DFT results

compound & system & method & remark & smallest pseudocubic lattice constant [Å] & length of the middle pseudocubic axis [Å] & pseudocubic long-axis length [Å] \\
\hline
antipolar o-ZrO2 (Pbca) with 12.5% Sc cation substitution compensated by 3.12% vacancies on the O sublattice & εxx = εyy = +2% referred to the polar phase's (111) plane, this phase's own lowest-energy orientation, one SQS realization, Zr28Sc4O62 & LDA & not checked against measurements & 5.031 & 5.089 & 5.202 \\
polar orthorhombic (Pca21) Hf0.5Zr0.5O2 with Sr on 3.12% of the cation sites and compensating vacancies on 1.56% of the O sites & clamped to the polar phase's (001) plane at +2% biaxial strain, in its own lowest orientation, one quasi-random Zr16Hf15SrO63 cell & r²SCAN+rVV10 & not checked against measurements & 4.991 & 5.147 & 5.367 \\
tetragonal (P42/nmc) HfO2 with Sr on 3.12% of the cation sites, compensating vacancies on 1.56% of the O sites and uncompensated vacancies on 1.56% of the O sites & stress-free, one quasi-random Hf31SrO62 cell & LDA & not checked against measurements; the tetragonal cell is distorted, and is tetragonal only on average & 5.035 & 5.037 & 5.086 \\
antipolar orthorhombic (Pbca) HfO2 with Gd on 12.5% of the cation sites and compensating vacancies on 3.12% of the O sites & clamped to the polar phase's (111) plane at +2% biaxial strain, in its own lowest orientation, one quasi-random Hf28Gd4O62 cell & r²SCAN+rVV10 & not checked against measurements & 5.100 & 5.158 & 5.269 \\
oxygen-deficient antipolar Pbca Hf0.5Zr0.5O2 with cation fractions of 3.12% La and 3.12% Gd compensated by vacancies at 1.56% of the oxygen positions & stress-free, Hf15Zr15LaGdO63 SQS supercell, one configuration & r²SCAN & not checked against measurements & 5.047 & 5.117 & 5.274 \\
HfO2 (polar orthorhombic Pca2₁) doped with La on 12.5% of the cation sublattice and charge-balanced by vacancies on 3.12% of O sites & εxx = εyy = +2% referred to the polar phase's (001) plane, this phase's own lowest-energy orientation, one SQS realization, Hf28La4O62 & LDA & not checked against measurements & 4.994 & 5.150 & 5.315 \\
ZrO2 (polar orthorhombic Pca2₁) doped with Ga on 12.5% of the cation sublattice and charge-balanced by vacancies on 3.12% of O sites & εxx = εyy = +2% referred to the polar phase's (001) plane, this phase's own lowest-energy orientation, one SQS realization, Zr28Ga4O62 & GGA-PBEsol & not checked against measurements; the best-oriented polar phase is strongly distorted & 4.979 & 5.137 & 5.354 \\
antipolar orthorhombic (Pbca) Hf0.5Zr0.5O2 with N on 1.56% of the anion sites and F on 1.56% of the anion sites & stress-free, Hf16Zr16O62NF SQS supercell, one configuration & LDA & not checked against measurements & 4.973 & 5.025 & 5.193 \\
antipolar o-Hf0.5Zr0.5O2 (Pbca) with 6.25% Ba cation substitution compensated by 3.12% vacancies on the O sublattice & εxx = εyy = +2% referred to the polar phase's (111) plane, this phase's own lowest-energy orientation, one SQS realization, Hf15Zr15Ba2O62 & LDA & not checked against measurements & 5.010 & 5.118 & 5.280 \\
tetragonal (P42/nmc) HfO2:Ba with Ba at a cation-site fraction of 6.25% and compensating V_O at an O-site fraction of 3.12% & εxx = εyy = -2% referred to the polar phase's (001) plane, this phase's own lowest-energy orientation, one SQS realization, Hf30Ba2O62 & LDA & not checked against measurements; the tetragonal cell is distorted, and is tetragonal only on average & 4.873 & 5.121 & 5.184 \\
Pr-substituted m-phase ZrO2 (P21/c) with a Pr cation fraction of 18.8% and a compensating O-vacancy fraction of 4.69% & stress-free, Zr26Pr6O61 SQS supercell, one configuration & LDA & not checked against measurements & 5.178 & 5.230 & 5.290 \\
Ho-substituted m-phase ZrO2 (P21/c) with a Ho cation fraction of 6.25% and a compensating O-vacancy fraction of 1.56% & stress-free, Zr30Ho2O63 SQS supercell, one configuration & r²SCAN & not checked against measurements & 5.187 & 5.228 & 5.354 \\
antipolar orthorhombic (Pbca) HfO2 with Nd on 6.25% of the cation sites and compensating vacancies on 1.56% of the O sites & clamped to the polar phase's (111) plane at -2% biaxial strain, in its own lowest orientation, one quasi-random Hf30Nd2O63 cell & LDA & not checked against measurements & 4.937 & 4.998 & 5.164 \\
polar orthorhombic (Pca21) ZrO2 with Be on 3.12% of the cation sites and compensating vacancies on 1.56% of the O sites & clamped to the polar phase's (111) plane at +2% biaxial strain, in its own lowest orientation, one quasi-random Zr31BeO63 cell & r²SCAN & not checked against measurements & 5.111 & 5.132 & 5.329 \\
t-phase Hf0.5Zr0.5O2 (space group P42/nmc) with 6.25 cation% Al and 6.25 cation% P & stress-free, Hf14Zr14Al2P2O64 SQS supercell, one configuration & GGA-PBEsol & not checked against measurements; the tetragonal cell is distorted, and is tetragonal only on average & 5.028 & 5.059 & 5.187 \\
La,H-codoped monoclinic HfO2 (P21/c) with La on 3.12% of cation sites and H on 1.56% of anion sites & stress-free, Hf31LaO63H SQS supercell, one configuration & LDA & not checked against measurements & 5.067 & 5.154 & 5.222 \\
vacancy-compensated C-doped ZrO2 (monoclinic, P21/c) with 1.56% C on anion sites and 1.56% vacancies on O sites & Zr32CO62 cell at its equilibrium lattice parameters & r²SCAN & not checked against measurements & 5.164 & 5.224 & 5.343 \\
t-phase HfO2 (space group P42/nmc) with 3.12 cation% Mg and 6.25 cation% Ta & stress-free, Hf29Ta2MgO64 SQS supercell, one configuration & GGA-PBEsol & not checked against measurements & 5.041 & 5.048 & 5.173 \\
antipolar o-Hf0.5Zr0.5O2 (Pbca) with 3.12% Be cation substitution compensated by 1.56% vacancies on the O sublattice & εxx = εyy = 0% referred to the polar phase's (001) plane, this phase's own lowest-energy orientation, one SQS realization, Zr16Hf15BeO63 & r²SCAN+rVV10 & not checked against measurements & 5.015 & 5.038 & 5.244 \\
Ca,Ta co-doped antipolar orthorhombic Pbca HfO2 with 6.25% Ca and 12.5% Ta on the cation sites & stress-free, Hf26Ta4Ca2O64 SQS supercell, one configuration & r²SCAN+rVV10 & not checked against measurements & 4.990 & 5.053 & 5.221 \\
t-phase Hf0.5Zr0.5O2 (space group P42/nmc) with 6.25 cation% Mg and 6.25 cation% W & stress-free, Hf14Zr14Mg2W2O64 SQS supercell, one configuration & GGA-PBEsol & not checked against measurements; the tetragonal cell is distorted, and is tetragonal only on average & 5.051 & 5.060 & 5.228 \\